We ran PW6B95-D3(BJ)//ωB97X-D3(BJ) on WOF4 + CH3OH → WO(CH3O)F3 + HF (gas-phase protonolysis) (remark: the same calculation in ωB97M-V missed its lab check on transition metals' reaction enthalpies) and found that its ΔH of reaction at 298 K is -1.1 kJ/mol.
When the reaction AsH3(g) → AsH2* + H* (dissociative adsorption) at neighbouring atoms of two dimers in one row (bare Si and bare Si) on otherwise H-saturated Si(001)(2×1) (cell cross-section 2.36 nm² parallel to the surface) is calculated with r2SCAN+rVV10 (remark: this method missed its lab check on barriers; no saddle was found; the barrier from the intact adsorbed state is unknown), the activation barrier relative to the start of the reaction pathway is 0.00 eV.
When a C atom (in C3H7Cl3MoO; bonded to 3 H and C; one of 2 alike) of the adsorbed product of the step O-MoCl4* + iPrOH → O-MoCl3(OiPr)* + HCl (earlier: MoCl5 binds at O-H and loses Cl as HCl) on α-cristobalite SiO2(101) surface with 4.9 single silanol groups per nm² (at a coverage of 0.61/nm²) is calculated with HSE06 ΔSCF on r2SCAN+rVV10 geometries (remark: not checked against measurements; the product may have lower forms), the core-level C 1s binding-energy shift (relative to C bonded to 3 H and C in gaseous iPrOH) is -0.11 eV.
We ran hybrid DFT (HSE06) on O-site vacancy in amorphous quaternary In–Ga–Zn–O, In:Ga:Zn = 1:3:6 (3-site average, local environment of the O site: 4 Zn) (remark: a learned potential made the glass; probably too shallow; leaves out levels buried in the valence band; some of its traps are shallow in r2SCAN, and may ionise in a larger cell) and found that its occupied defect Kohn–Sham eigenvalue relative to the CBM, charge 0 is -1.78 eV.
We ran DD-PBE0 on HSE06 geometries on a F–F defect pair (F(O)–F(i)) in monoclinic InGaZnO4 in P2/m (Ga and Zn ordered in rows, charge +1, spin 1/2, on the O site with 2 Ga and 2 Zn at a mean 1.99 Å, about C1 symmetry, nucleus: Ga with 4 O at 1.81 to 1.86 Å, 1.81 Å from the atom with the most spin) and found that its ⁶⁹Ga quadrupole coupling constant is 8.67 MHz and its integrated spin magnetization in the atom's Voronoi volume is -0.009 electrons.
We ran hybrid DFT (HSE06) on interstitial Ni in wurtzite ZnO in P63mc (remark: a lower state may be missing; a further charge may be stable; this method missed its lab check) and found that its highest stable charge q is 2 e and its lowest charge state that is stable is 0.00 e.
When polar orthorhombic (Pca21) ZrO2 with uncompensated vacancies on 3.12% of the O sites ((001) film at 0% biaxial strain, Zr32O62 cell, single domain, axis 1 the long one and 3 along the polarization as counted from fluorite) is calculated with DFT (LDA) (remark: not checked against measurements), the stiffness tensor element c11 is 392 GPa, the stiffness tensor element c22 is 373 GPa, the stiffness tensor element c33 is 326 GPa, the stiffness tensor element c23 is 123 GPa, the stiffness tensor element c13 is 125 GPa and the stiffness tensor element c12 is 167 GPa.
When the reaction SiCl* + H* → HCl* + Si* on Si-terminated MnP-type RhSi(011) (axes b < a < c) is calculated with r2SCAN+rVV10//rev-vdW-DF2 (remark: the same calculation in rev-vdW-DF2 missed its lab check), the energy barrier measured from the isolated adsorbed reactants is 1.58 eV.
We ran ωB97M(2)//PBE0-D3(BJ) on the gas-phase reaction SiMe3(tBu) → SiHMe3 + Me2C=CH2 (remark: not checked against measurements) and found that its ΔH‡_298K for a single step is 384.1 kJ/mol.
We ran r2SCAN+rVV10//rev-vdW-DF2 on H atom transfer from adsorbed CH3NH2 to the Si-terminated Mo3Si(110) surface, leaving CH3NH* (remark: not checked against measurements) and found that its reaction energy with each species adsorbed separately is 0.14 eV.
When the gas-phase dissociative electron attachment e⁻ + Mo(C4H6) → Mo⁻ + 1,3-C4H6 (ligand: butadiene) is calculated with B2GP-PLYP-D3(BJ)//ωB97X-D3(BJ) (remark: not checked against measurements; a ground state's spin is unsure), the thermodynamic threshold energy at 0 K is 0.85 eV.
We ran DFT (r2SCAN) on the quadruple Shockley stacking fault (4,4) on (0001) in hexagonal SiC in P6_3mc (4H polytype, stacking in Zhdanov notation, counted towards the silicon face) (remark: not checked against measurements) and found that its fault energy per unit area is -3.1 mJ/m².
When the reaction Hf(NEtMe)4 → C12H31HfN4* + H* (by C-H scission; Hf(NEtMe)4 = tetrakis(ethylmethylamido)hafnium) at a full inhibitor layer of acetylacetone (enol) (bound by Hacac → C5H7O2* + ½ H2; 2.5 per nm²), less one molecule per cell, on bare Ru(0001) (1.57 nm² cell, gas at 10 Pa) is calculated with transition-state theory on optB88-vdW//r2SCAN+rVV10 (remark: not checked against measurements; a product has no bond to the surface, and might desorb; assumes that the H is carried off; with estimated vibrations), the log10 of net reaction events per site per second at 150 °C, disregarding competing reactions is 2.1, the log10 of net reaction events per site per second at 250 °C, disregarding competing reactions is 0.5 and the log10 of net reaction events per site per second at 350 °C, disregarding competing reactions is -0.7.
When the gas-phase dissociative electron attachment e⁻ + SiF3(NH3) → SiF2(NH3)⁻ (as loosely held pieces) + F is calculated with CCSD(T)//ωB97X-D3(BJ) (remark: not checked against measurements), the thermodynamic threshold energy at 0 K is 4.39 eV.
We ran RPBE on off-center F on Ta's site in cubic Ta in Im-3m (remark: not checked against measurements) and found that its ΔE_f relative to the most stable F site is 0.95 eV.
When loss of the CH3C(CH2)(CH3)N ligand from Mo(CH3C(CH2)(CH3)N)* to the Mo(111) surface, leaving Mo* is calculated with RPBE//rev-vdW-DF2, the forward barrier E_a,fwd, referenced to the adsorbed reactant is 0.86 eV.
When thermal ALD of Al3Ti on Al-terminated Al3Ti(110) using TiF4 followed by Al(N(CH3)2)3 and then H2 (doses: 10 Pa for 2 s then 100 Pa for 10 s then 100 Pa for 10 s, with 5 s purges) is calculated with a mean-field microkinetic model on RPBE//rev-vdW-DF2 (worse than guessing on published processes) (remark: this model missed its lab check; saturation is unsure, as dense layers rebuild the surface; no growth of Al3Ti; that may be false, as this functional puts deposition too far uphill; not yet steady), the net areal density of Al atoms added per cycle at 200 °C is -0.054 atoms/nm² and the net areal density of Ti atoms added per cycle at 200 °C is 0.00 atoms/nm².
We ran rev-vdW-DF2 on the B_Al defect in the topmost plane of the Al-terminated (100) surface of RuAl (remark: this method missed its lab check on pure metals; run without spin, though it may be magnetic) and found that its E_form(B_Al) with respect to BH3(g) − 3/2 H2(g) and solid Al is -0.55 eV and its E_seg (vs. equivalent site 5.8 Å deep, negative when this site is preferred) is -1.55 eV.
When B migration by the interstitial mechanism in cubic Sc2O3 in Ia-3 (path: the lowest for long-range travel, charge +3) is calculated with DFT (PBEsol) (remark: a rival form or path lies close; not checked against measurements), the lowest principal value of the elastic dipole difference, saddle point minus orientation-averaged ground state (positive = expansive) is -10.9 eV, the intermediate principal value of the saddle-point elastic dipole tensor relative to the orientation-averaged ground state (positive = expansive) is 1.0 eV and the highest principal value of the activation elastic dipole tensor (saddle point minus orientation-averaged ground state, positive for expansion) is 1.4 eV.
We ran r2SCAN+rVV10 on B-Gd co-doped wurtzite AlN with 4.17% B and 4.17% Gd on the cation sites (fully relaxed, single Al44B2Gd2N48 SQS) (remark: this method missed its lab check) and found that its basal-plane high-frequency permittivity ε_∞,11, 3 ∥ c is 4.42 and its ion-clamped dielectric constant parallel to c is 4.56.
We ran hybrid DFT (HSE06) on a Zn-for-Al substitution in AlN (spin magnetic moments of 1 and 0 μB in charge states 0 and -1, respectively) (remark: from an extrapolated curve; such barriers missed their lab check, and real ones can be far lower) and found that its classical barrier for hole capture at charge state -1 (configuration-coordinate diagram) is 0.06 eV.
We ran PBEsol ΔSCF on r2SCAN+rVV10 geometries on a surface Hf atom (bonded to 6 O, and to O and C of the adsorbate; 1.6 Å below the adsorbate-free surface's top heavy atom) beside intact adsorbed CO2 on (-111)-oriented monoclinic HfO2 after surface hydroxylation (2.3 × 10¹⁴ terminal and 2.3 × 10¹⁴ bridging OH groups/cm²) (at a coverage of 0.76/nm²) (remark: its lab check passed, but had no case like this; its calibration, in a metal, may not carry over; at best metastable, as a reacted form is lower; less sure for a transition metal in a compound) and found that its Hf 4f7/2 core-level binding energy (CLBE, from the surface's pre-adsorption vacuum level, aligned to one measured peak) is 21.30 eV.
We ran DFT (r2SCAN) on the bcc W(110)/O/bcc W(110) junction with 45.8 O atoms per nm² (bottom layer named first, in-plane close-packed directions parallel) (remark: an idealized interface; a lower structure may exist) and found that its Bader charge transfer per unit area, O (positive when the O donates electrons) is -48.7 e/nm².
We ran LAK on r2SCAN geometries on an O atom (bonded to 1 In and 3 Zn at 1.94 to 2.17 Å) in amorphous indium zinc oxide with an atomic In:Zn ratio of 1:1 (pristine, quenched model 4) (remark: such values missed their lab check; a learned potential made the glass) and found that its ¹⁷O NMR quadrupolar coupling parameter C_Q is 3.36 MHz.
When the gas-phase protolysis MoO2Br2 + CH3CH(CH3)OH → MoO2(CH3CH(CH3)O)Br + HBr is calculated with PBE0-D3(BJ)//ωB97X-D3(BJ) (remark: the same calculation in ωB97M-V missed its lab check on activation energies), the enthalpy of the singlet transition state relative to the separated reactants at 298 K is 18.8 kJ/mol.
We ran PBEsol on rescaled r2SCAN geometries on the Si-Cl pair (Si on Cu's site and Cl on Cu's site) in cubic Cu in Fm-3m (108-site supercell, pair separation 3.75 Å, lattice-site separation 3.57 Å, 4 common host neighbors) (remark: the same calculation in r2SCAN missed its lab check on indium's pairs in Cu and Ag) and found that its binding energy of the complex (positive if association is favoured) is 0.057 eV.
We ran binary-encounter-Bethe (BEB) theory on Hartree-Fock orbitals with an ωB97M-V threshold on gaseous WFCl5 (name: pentachlorofluorotungsten) (remark: not checked against measurements; Hartree-Fock's electronic state may differ from DFT's) and found that its Maxwell-averaged electron ionisation rate coefficient ⟨σv⟩ at T_e = 2 eV is 1.9e-16 m³/s, its Maxwell-averaged electron ionisation rate coefficient ⟨σv⟩ at T_e = 3 eV is 2.2e-15 m³/s, its Maxwell-averaged electron ionisation rate coefficient ⟨σv⟩ at T_e = 5 eV is 1.8e-14 m³/s and its Maxwell-averaged electron ionisation rate coefficient ⟨σv⟩ at T_e = 10 eV is 1.1e-13 m³/s.
We ran rev-vdW-DF2 on Co(CH2CHCH2)(CO)(a) → Co(CO)(a) + CH2CHCH2(a), CoAl(110), Al/Co termination (remark: this method missed its lab check; a structure isn't fully relaxed) and found that its forward barrier E_a,fwd, referenced to the adsorbed reactant is 0.85 eV.
When an H atom (of a hydroxyl; nearest O at 0.967 and 2.22 Å; its O has In at 2.15 Å (which has 5 O), In at 2.22 Å (5 O), In at 2.44 Å (6 O)) at interstitial H (charge -1; as a hydroxyl; nearest metals In at 2.5 Å, In at 2.5 Å, In at 2.6 Å, In at 2.8 Å and In at 2.8 Å) in non-crystalline In2O3 is calculated with HSE06 on r2SCAN geometries (remark: such values missed their lab check, which had only other elements; a learned potential made the glass; it may ionize in a larger cell; metals trap two of the electrons, and in HSE06 such forms are almost never as stable as charge +1; includes a lasting rearrangement of the glass), the ²H quadrupolar coupling constant (C_Q) is 0.294 MHz and the η_Q is 0.02.
We ran ωB97M-V/SMD//B3LYP-D4 with no outer waters on the [Au(NH3)(H2O)3]³⁺ complex in water (square-planar geometry, singlet state) and found that its Wiberg index of the gold–ammine bond is 0.56, its lowest Au–H2O bond order (Wiberg) is 0.32 and its WBI_max(Au–OH₂) is 0.40.
We ran DFT (LDA) on a 5-layer stack of MoS2 in AbA BcB AbA BcB CbC stacking (sites lettered from the bottom, anions in capitals) (remark: not checked against measurements) and found that its perpendicular separation of neighbouring atomic planes across the gap between layers 1 and 2 from the bottom is 2.893 Å, its perpendicular separation of neighbouring atomic planes across the gap between layers 2 and 3 from the bottom is 2.898 Å, its perpendicular separation of neighbouring atomic planes across the gap between layers 3 and 4 from the bottom is 2.898 Å and its perpendicular separation of neighbouring atomic planes across the gap between layers 4 and 5 from the bottom is 2.925 Å.
When interstitial C in γ-InSe in R3m (in the growth that favours it most, with chemical potentials relative to the elements of 0 eV for C) is calculated with r2SCAN+rVV10 with HSE06 band edges (remark: a lower state may be missing; not checked against measurements), the defect formation energy ΔH_D,q (q = +1, E_F = E_V) is 4.64 eV, the defect formation energy ΔH_D,q (q = 0, E_F = E_V) is 4.72 eV and the E_form (E_F at midgap) is 4.72 eV.